Calculated properties

crystal & symmetry & case & theory & remark & result \\
\hline
hydroxylated α-cristobalite SiO$_{2}$(101) (single silanols, 4.9 OH/nm²) & - & reaction O-H* + O-Ta(NMe2)4* → (O)2Ta(NMe2)3* + HNMe2 (later ligand exchange; following O-H* + Ta(NMe2)5 → O-Ta(NMe2)4* + HNMe2; the grafted Ta is bonded to one O of the surface), 1.63 nm² cell & r2SCAN+rVV10 & this method missed its lab check on barriers & forward barrier relative to an intermediate 0.31 eV; reverse energy barrier from the product state before desorption 1.05 eV; overall energy barrier including desorption (largest rise from any state to a subsequent one) 0.55 eV \\
the reaction CH3C(O)2CHC(O)O* → CH3C(O)2CHCO* + O* on Rh(100) & - & - & r2SCAN+rVV10//rev-vdW-DF2 & the same calculation in rev-vdW-DF2 missed its lab check & E$_{TS}$ − E$_{IS}$, with the adsorbed reactant as initial state 1.22 eV \\
product-side complex along the gas-phase abstraction path from TiF$_{4}$ + GeH$_{3}$ to TiF$_{3}$ + GeH$_{3}$F & - & doublet & ωB97X-D3(BJ) & - & length of the Ti–F bond that is cleaved in the reaction 2.07 Å; MBO of the Ti–F bond that breaks in the reaction 0.28; Ge–F distance (bond formed in the reaction) 1.84 Å; Ge–F Mayer BO (bond made in the reaction) 0.61 \\
reaction Ru(EtCp)(dmpd)* → Ru(dmpd)* + (EtCp)* on Ru(10-11) & - & dmpd: 2,4-dimethylpentadienyl & harmonic transition-state theory on RPBE//rev-vdW-DF2 & a lower path, on which other bonds change too, may exist; DFT didn't follow the whole path & log₁₀(k_−1/s⁻¹), reverse step, per site with θ = 1 for each reacting adsorbate, T = 300 °C -15.7; log₁₀ of the surface reaction probability per collision from the gas phase at 300 °C -18.6 \\
c-boron arsenide & - & point defect Nb$_{\mathrm{B}}$ & DD-RSH-CAM & - & E$_{ZPL}$ (electron capture, initial charge +1) 1.12 eV \\
amorphous In-Ga oxide (In:Ga = 1:5) & - & 12 O atoms (those within 4 Å of the defect) at an O vacancy holding one H (charge +1; as H on metal; the missing O was bonded to 3 Ga; nearest metals Ga at 1.8 Å, Ga at 1.9 Å, Ga at 2.2 Å, Ga at 3.6 Å and Ga at 3.8 Å) & DFT (r2SCAN) & not checked against measurements; a learned potential made the glass; without the cell's charged background, about 0.2 eV higher per unit of positive charge & average initial-state O 1s BE shift vs. the same atoms in the defect-free cell 0.15 eV \\
amorphous indium-gallium oxide (2:1 In:Ga) & - & O atom (bonded to 3 Ga; 2.67 Å from the defect) at an O vacancy holding two H (charge 0; as two H on metals; the missing O was bonded to 2 In and 2 Ga; nearest metals Ga at 2.0 Å, Ga at 2.0 Å, In at 2.6 Å, In at 2.6 Å and Ga at 3.5 Å) & DFT (r2SCAN) & not checked against measurements; a learned potential made the glass; with the core hole its sign may differ & ΔE$_{B}$(O 1s, initial state) with respect to the pristine-film O average 0.24 eV; initial-state O 1s core-level binding energy shift relative to the same atom in the defect-free structure -0.18 eV \\
the reaction SiH2F2* → SiH2F* + F* on Si-terminated Mo5Si3(110) & - & - & RPBE//rev-vdW-DF2 & not checked against measurements & Δ$_{r}$E for separately adsorbed species -0.03 eV \\
cubic yttrium oxide & Ia-3 & V$_{\mathrm{O}}$–Al$_{\mathrm{Y}}$, charge +1, spin 1/2, on the Y site with 6 O at a mean 2.28 Å, about C1 symmetry, nucleus: Y with 5 O at 2.21 to 2.37 Å, with the most spin & r2SCAN on HSE06 geometries & hardly checked against measurements for such a metal; the orbital term is left out, and may be large; the isotropic part lacks core polarization & ⁸⁹Y isotropic hyperfine coupling constant -88.9 MHz; Y-89 axial HFCC b (A∥ = a$_{iso}$ + 2b) -6.65 MHz \\
amorphous Ga-Zn oxide (Ga:Zn = 1:1) & - & O atom (neighbours Ga at 1.90 Å (which has 4 O), Ga at 1.96 Å (4 O), Zn at 1.99 Å (3 O), Zn at 2.19 Å (4 O); 2.9 Å from the defect) at an O vacancy with one H 2.5 Å away (charge 0; as H on metal; the missing O was bonded to 1 Ga and 2 Zn; the metals nearest to the vacant site are Ga at 1.6 Å, Zn at 1.7 Å, Zn at 2.3 Å, Ga at 3.2 Å and Ga at 3.4 Å) & LAK on r2SCAN geometries & a learned potential made the glass; this form is never the stable one in HSE06 & s-like net spin within the atom's PAW radius 0.004 electrons; p-orbital spin population in the atom's PAW sphere 0.044 electrons \\
amorphous phase of In-Ga-Zn-O with 2:3:1 cation stoichiometry & - & In atom (neighbours O at 2.07, 2.08, 2.23, 2.23, 2.29 and 2.32 Å; nearest metal Ga at 3.00 Å; 2.61 Å from the defect) at interstitial H (charge +1; as a hydroxyl; nearest metals Ga at 2.5 Å, In at 2.6 Å, In at 2.6 Å, In at 2.8 Å and Zn at 3.2 Å) & r2SCAN ΔSCF & not checked against measurements; a learned potential made the glass; includes a lasting rearrangement of the glass; without the cell's charged background, about 0.2 eV higher per unit of positive charge & In 3d binding energy relative to the average for indium in the defect-free film 0.10 eV \\
H-terminated Si(110) (apart from the reaction site) & - & band of the Si-Si stretch of SiH3 bonded to Si (mixed with the motion of the slab's own bonds; one mode per cell) at the reacting site after the step SiH3CH3(g) → SiH3* + CH3* (at two bonded surface atoms (bare Si and bare Si)), 1.3 nm² cell & rev-vdW-DF2 & the product may have lower forms; less sure, as it couples to atoms that were held & harmonic normal-mode frequency 438 cm⁻¹ \\
Zn_Hf near the a-HfO$_{2}$/a-In$_{3}$GaZn$_{2}$O$_{8}$ interface & - & 1.7 Å into the amorphous HfO2 from interface 2, at a site bonded to 6 O & hybrid DFT (HSE06) & one site in one model; a metastable level; involves a charge at which the stack's own anions bond to each other; not converged with the cell's size; this method missed its lab check & thermodynamic charge-state transition energy (+2/+1) measured from the valence band top of amorphous In$_{3}$GaZn$_{2}$O$_{8}$ 1.79 eV; conduction band minimum of amorphous In$_{3}$GaZn$_{2}$O$_{8}$ minus the (+2/+1) charge transition level 0.47 eV; thermodynamic charge-state transition energy (+2/+1) measured from the valence band top of amorphous HfO$_{2}$ 1.74 eV; conduction band minimum of amorphous HfO$_{2}$ minus the (+2/+1) charge transition level 3.81 eV \\
Nb(110) with 3.3×10¹⁴ cm⁻² F adsorbed on the terrace & - & etch step *NbF + *F → NbF2(g) (the Nb is an adatom, and takes F from the terrace), 1.23 nm² cell & transition-state theory on r2SCAN+rVV10 & not checked against measurements; a higher saddle may lie on the way; the products lie above the transition state & log10 of the rate coefficient for barrier crossing in s⁻¹ at 25 °C 7.1; log10 of the rate coefficient for barrier crossing in s⁻¹ at 250 °C 9.6; log10 of the rate coefficient for barrier crossing in s⁻¹ at 600 °C 11.0 \\
diffusion of the pair of substitutional Ni and a vacancy on Al sites in bulk CsCl-type IrAl & - & - & DFT (r2SCAN) & not checked against measurements & migration activation energy 2.80 eV \\
Pd impurity at the Σ7 (321)[-111] symmetric tilt grain boundary of face-centered cubic Cu & - & one solute atom per 0.96 nm² & RPBE & the same calculation in r2SCAN missed its lab check & E$_{seg}$ at the most favorable segregation site, relative to a substitutional site in bulk Cu (negative if bound) -0.23 eV \\